Calculated properties

Crystal & Functional & Remark & Result \\
\hline
amorphous Se-As-Si (24 at.% As and 11.5 at.% Si, balance Se) & a learned potential & - & density 3.811 g/cm^3; number density 31.81 atoms/nm³; average number of nearest neighbors per atom 2.473 \\
amorphous Cu75La25 & r2SCAN meta-GGA & a learned potential made the glass & density 7.609 g/cm^3; mean nearest-neighbour bond distance 2.879 Å; formation energy -0.0909 eV atom⁻¹ \\
amorphous BAlYON (25.6 at.% B, 15.2 at.% Al, 2.6 at.% Y, 39.6 at.% O and 17 at.% N) & r2SCAN meta-GGA & a learned potential made the glass & dielectric constant κ (static) 6.92 \\
amorphous La53Ti47 oxide & r2SCAN meta-GGA & a learned potential made the glass & dielectric constant κ (static) 23.6 \\